Calculated properties

* K1 Na3 S4 Ti1 (P-43m): DD-r²SCANH computed E_gap 5.41 eV